Formula	Space group	Method	Magnetic moment [μB per atom]
Be2W3O8	P63mc	r²SCAN	0.0